Calculated properties

gas-phase reaction Mo(CO)5(PF3) → Mo(CO)4(PF3) + CO
functional: a collision-limit estimate on ωB97M(2)//PBE0-D3(BJ)
remark: not checked against measurements
log10 of an upper bound on the high-pressure rate constant in s⁻¹ at 200 °C: -0.5
log10 of an upper bound on the high-pressure rate constant in s⁻¹ at 300 °C: 2.8
log10 of an upper bound on the high-pressure rate constant in s⁻¹ at 400 °C: 5.1

SiH₃Cl adsorbed on Si-terminated MnP-type RhSi(011) (axes b < a < c) precovered with 12.6 Si per nm², 1.58 nm² cell
functional: rev-vdW-DF2
remark: this method missed its lab check on clean surfaces; the search may have missed a lower arrangement of the layer
E_ad (negative = bound): -0.35 eV

amorphous TiO2, reaction Ti-O + CH3OH → Ti-OCH3 + H-O of one molecule with one Ti-O bond, at one 1.95 Å bond picked as typical, with the attacked Ti bonded to 6 O, and the leaving O to 3 Ti at angles of 107° and 135° to the bond
functional: r²SCAN on r²SCAN+rVV10 geometries
remark: barely checked against measurements; a learned potential made the glass; other bonds change too; probably about 0.2 eV too low, to judge by coupled cluster on molecules; the search is unsure in glasses with a metal; includes the molecule's move from another atom, where it may react more easily; the attacked bond doesn't fully break; a higher saddle may lie on the way
activation energy relative to the molecule's lowest-energy state next to the bond: 0.97 eV

F⁻-mediated splitting of Si(GeH₃)(OH)F-GeH₃ (SiGe model cluster) at its Si–Ge bond under aqueous conditions, 3 further explicit waters, etchant at 1 mol/L, associative path
functional: ωB97M-V/SMD//B3LYP-D4
remark: this method missed its lab check
G(reactant complex) − G(separated reactants) at 25 °C: 18.2 kJ mol⁻¹
G_rel of the 1st intermediate (adduct, T = 25 °C, referenced to separated reactants): 1.0 kJ mol⁻¹
free energy of the second transition state (Si–Ge bond breaking) relative to the isolated reactants at 25 °C: 25.3 kJ mol⁻¹
Gibbs free energy change at 25 °C from the separated reactants to the second intermediate, with the bond broken and a new group bonded to the central atom: 10.1 kJ mol⁻¹
G(TS3, H transfer) − G(isolated reactants) at 25 °C: 14.9 kJ mol⁻¹
ΔG of the product complex vs. separated reactants (25 °C): -95.7 kJ mol⁻¹

WC (P-6m2), WC-type structure, under a constant hydrostatic pressure of 4 GPa, in tension along [0001], other stresses relaxed, stress and strain counted from the hydrostatic state
functional: r²SCAN
remark: past the first instability in r2SCAN
minimum acoustic wave modulus ρv_min² (15% strain in tension): 132.6 GPa
minimum acoustic wave modulus ρv_min² (22.5% strain in tension): 52.7 GPa

wurtzite ZnO (P63mc), Ba on Zn's site, neutral, 1e20 defects/cm³
functional: PBEsol (partly with r²SCAN force constants) + T-matrix and Boltzmann transport
remark: the same calculation in r2SCAN missed its lab check; the longest shear waves are probably too slow
mean phonon-defect scattering rate at 0.5 THz (mass perturbation only): 0.016 ns⁻¹
mean phonon-defect scattering rate at 1 THz (mass perturbation only): 0.29 ns⁻¹

(0001) surface of α-Al₂O₃, hydroxylated with 15.3 bridging OH per nm², reaction OH* + H2O2 → OOH* + H2O (surface group's replacement), 1.37 nm² cell
functional: HSE06-D3(BJ)//r²SCAN+rVV10
computed energy gap of the unreacted thin slab including surface states: 5.65 eV
highest occupied level of the slab relative to the vacuum level before the reaction: -6.33 eV
E_LUMO − E_vac of the slab before reaction: -0.68 eV
computed band gap E_g of the thin slab with surface states at the transition-state geometry: 5.04 eV

HfZrO4 (Pc), C on O's site next to Sr on Hf's site, polar orthorhombic phase, Hf and Zr in alternate (001) planes, charge +1, spin 1/2, on the O site with 2 Hf and 2 Zr at a mean 2.19 Å, about C1 symmetry, nucleus: O with 1 Hf at 2.06 Å, 2 Zr at 2.11 to 2.26 Å and 1 Sr at 2.45 Å, 2.78 Å from the atom with the most spin
functional: r²SCAN on HSE06 geometries
remark: this charge is never the stable one
spin density integrated over the atom's Voronoi cell: 0.037 electrons

clean Si₀.₇₅Ge₀.₂₅(001)(2×1), band of the Si-H stretch of SiH bonded to three Si (one mode per cell) at the reacting site after the step AsH3(g) → AsH2* + H* (at the two atoms of one dimer (bare Si and bare Si)), 2.4 nm² cell
functional: r²SCAN+rVV10
remark: the product may have lower forms
average interatomic distance in the bonds that stretch: 1.492 Å
longitudinal Cartesian force constant between the bonded atoms: 16.2 eV/Å²

ligand redistribution Rh(CH₃)₃F₃(g) + Al(CH₃)₃(g) → Rh(CH₃)₄F₂(g) + Al(CH₃)₂F(g)
functional: PBE0-D3(BJ)//ωB97X-D3(BJ)
remark: not checked against measurements; a species has a lower, rearranged form
enthalpy change of the reaction at 298 K: -175.1 kJ mol⁻¹

gaseous SiMe2I, name: iododimethylsilicon
functional: binary-encounter-Bethe (BEB) theory on Hartree-Fock orbitals with an ωB97M-V threshold
remark: this method missed its lab check
maximum total EI cross section: 14.5 Å²

hexagonal La2O3 (P-3m1), Si on La's site next to Y on La's site, charge 0, spin 1/2, about Cs symmetry, nucleus: Si with 4 O at 1.64 to 1.68 Å, 1 Y at 3.19 Å and 2 La at 3.24 Å, part of the defect, 3.19 Å from the atom with the most spin
functional: DD-PBE0 on HSE06 geometries
remark: this charge is never the stable one
spin density integrated over the atom's Voronoi cell: 0.004 electrons